At the PBEsol level, Sr2Au3Al (Pmm2, orthorhombic) shows a density of states within about 0.4 eV of the Fermi energy of 0.533 states/eV per atom, an isotropic shear modulus μ (Hill approximation) of 18.43 GPa, an E_Hill of 49.75 GPa, a Poisson's ratio (Hill) of 0.349, an aggregate compressional wave velocity V_P of 2.988 km s⁻¹ and a polycrystalline shear wave velocity of 1.438 km s⁻¹.

At the HSEsol level, a Ga atom occupying a Zn lattice site (Ga_{Zn}) (site 1 of 2) in La5Zn3 (P4/mmm, tetragonal) (1 of 12 replaced) shows a density of states within about 0.4 eV of the Fermi energy of 0.820 states/eV per atom.